Calculated properties

1. Ir₃Nb (Pm3̄m, no. 221), Sb(Ir), sublattice concentration 1/24: PBEsol D(E) averaged from about 0.4 eV below to about 0.4 eV above EF 0.414 states/eV per atom
2. InPd₆Y₂ (P3̄m1, no. 164): LDA+U D(E) averaged from about 0.4 eV below to about 0.4 eV above EF 0.382 states/eV per atom
3. InY₄Se₃ (I4/mmm, no. 139): r2SCAN D(E) averaged from about 0.4 eV below to about 0.4 eV above EF 0.279 states/eV per atom, arithmetic mean of the Voigt and Reuss shear moduli 43.09 GPa, Hill Young's modulus EH 107.5 GPa, elastic stiffness constant C11 172.9 GPa, elastic stiffness constant C12 21.83 GPa, elastic stiffness constant C13 20.12 GPa
4. Nb₄B₂SnS (P6̄m2, no. 187): BEEF-vdW (remark: doubtful: the average over energy may be far from the value at the Fermi level itself, and can even change the other way) D(E) averaged from about 0.4 eV below to about 0.4 eV above EF 0.411 states/eV per atom
5. La4PdZn (P4/mcc), In substituting for Pd, 1 in 4: r2SCAN D(E) averaged from about 0.4 eV below to about 0.4 eV above EF 1.304 states/eV per atom
6. Nb2V3Rh (P63/mmc): r2SCAN D(E) averaged from about 0.4 eV below to about 0.4 eV above EF 0.991 states/eV per atom
7. Ta2CS2, neutral C vacancy in a sheet, 35-atom cell: r2SCAN D(E) averaged from about 0.4 eV below to about 0.4 eV above EF 0.313 states/eV per atom
8. V3Al (Pm-3n): SCAN+rVV10 D(E) averaged from about 0.4 eV below to about 0.4 eV above EF 1.181 states/eV per atom, spin polarization near EF -13.58 %, highest spin magnetic moment among all atomic sites 0.514 μ_B
9. CuRh₃ (I4/mmm, no. 139), Li(Cu), sublattice concentration 1/8: r2SCAN D(E) averaged from about 0.4 eV below to about 0.4 eV above EF 1.102 states/eV per atom
10. Zn₂Sr (P6₃/mmc, no. 194): r2SCAN+D3(BJ) D(E) averaged from about 0.4 eV below to about 0.4 eV above EF 0.477 states/eV per atom
11. Zr₃Y₅N₈ (R3̄m, no. 166): r2SCAN+D3(BJ)-ATM D(E) averaged from about 0.4 eV below to about 0.4 eV above EF 0.205 states/eV per atom
12. Nb₅B₂As (Fmmm, no. 69), neutral V(B), 32-atom host supercell: BEEF-vdW D(E) averaged from about 0.4 eV below to about 0.4 eV above EF 0.429 states/eV per atom
13. Ir₃Y₅ (Cc, no. 9): r2SCAN+SOC D(E) averaged from about 0.4 eV below to about 0.4 eV above EF 0.644 states/eV per atom
14. BiSb₂Te₄ (R3̄m, no. 166), neutral Sb(Te) (3-fold site), 28-atom host supercell: HSE06+D3(BJ) (remark: doubtful) D(E) averaged from about 0.4 eV below to about 0.4 eV above EF 0.357 states/eV per atom
15. VSnS4 (P21/c): HSE06 D(E) averaged from about 0.4 eV below to about 0.4 eV above EF 0.227 states/eV per atom, spin polarization near EF 22.46 %, highest spin magnetic moment among all atomic sites 1.750 μ_B
16. Mg2VO4 (Fd-3m), Li substituting for V, 1 in 4: PBEsol+SOC D(E) averaged from about 0.4 eV below to about 0.4 eV above EF 0.126 states/eV per atom, total spin moment ms of the cell 0.000 μ_B, highest spin magnetic moment among all atomic sites 0.000 μ_B
17. AlNi₄Nb (F4̄3m, no. 216): BEEF-vdW D(E) averaged from about 0.4 eV below to about 0.4 eV above EF 0.946 states/eV per atom
18. AlZnCuY₃Mg₃ (P6̄, no. 174), neutral V(Y), 27-atom host supercell: HSE06 D(E) averaged from about 0.4 eV below to about 0.4 eV above EF 0.586 states/eV per atom
19. Sr2Au3Sn4Ge (C222), Pt substituting for Au (5-fold site), 1 in 9: r2SCAN D(E) averaged from about 0.4 eV below to about 0.4 eV above EF 0.329 states/eV per atom
20. RhHf₂ (Fd3̄m, no. 227), Ti(Hf) (6-fold site), sublattice concentration 1/16: PBEsol D(E) averaged from about 0.4 eV below to about 0.4 eV above EF 0.978 states/eV per atom
21. Ti4AgIn3 (I4/mmm), neutral In-on-Ti antisite, 32-atom cell: HSE06 D(E) averaged from about 0.4 eV below to about 0.4 eV above EF 0.670 states/eV per atom
22. LaY5Sb3As3 (Cm): MS-PBEl D(E) averaged from about 0.4 eV below to about 0.4 eV above EF 0.139 states/eV per atom
23. Zr2Ta2MoC5 (C2/m), neutral C vacancy (next to 3 Mo and 3 Zr), 30-atom cell: HSE06 D(E) averaged from about 0.4 eV below to about 0.4 eV above EF 0.281 states/eV per atom
24. Pb₃Zr₅S (P6₃/mcm, no. 193), Se(S), sublattice concentration 1/4: PBEsol D(E) averaged from about 0.4 eV below to about 0.4 eV above EF 0.547 states/eV per atom
25. ordered ScIn₂Te₀.₅S₃.₅ (Pm, no. 6): LDA D(E) averaged from about 0.4 eV below to about 0.4 eV above EF 0.430 states/eV per atom
26. ordered Hf₀.₅Ti₀.₅FeIrGa (P4̄m2, no. 115), neutral Hf(Fe), 32-atom host supercell: PBEsol D(E) averaged from about 0.4 eV below to about 0.4 eV above EF 0.421 states/eV per atom, spin polarization near EF 25.12 %, total spin moment ms of the cell 2.013 μ_B, highest spin magnetic moment among all atomic sites 0.359 μ_B
27. Pt₂CoNi₃ (Pm, no. 6): PBEsol D(E) averaged from about 0.4 eV below to about 0.4 eV above EF 1.325 states/eV per atom, spin polarization near EF -51.64 %, highest spin magnetic moment among all atomic sites 1.887 μ_B, ΔE_mix vs. P2/m NiPt and P2/m NiCo -2.803 meV per atom
28. W₂TaHfSi₂ (Fmm2, no. 42): r2SCAN+SOC D(E) averaged from about 0.4 eV below to about 0.4 eV above EF 0.599 states/eV per atom
29. In₂Au₃Sb (C2/m, no. 12), neutral V(Sb), 36-atom host supercell: PBEsol (remark: doubtful) D(E) averaged from about 0.4 eV below to about 0.4 eV above EF 0.362 states/eV per atom
30. RhPdLa₂ (Pm, no. 6): r2SCAN D(E) averaged from about 0.4 eV below to about 0.4 eV above EF 0.577 states/eV per atom, arithmetic mean of the Voigt and Reuss shear moduli 17.89 GPa, Hill Young's modulus EH 49.76 GPa, ΔE_mix vs. Cmcm LaRh and Cmcm LaPd -14.14 meV per atom, Poisson's ratio (Voigt–Reuss–Hill average) 0.391, speed of sound (longitudinal, polycrystalline) 3.479 km/s
31. ScCu9Al2 (C2/m), neutral O interstitial, 36-atom cell: BEEF-vdW D(E) averaged from about 0.4 eV below to about 0.4 eV above EF 0.389 states/eV per atom
32. A15 SnV₃ (Pm3̄n, no. 223), Mo(V), sublattice concentration 1/24: MS-PBEl D(E) averaged from about 0.4 eV below to about 0.4 eV above EF 1.221 states/eV per atom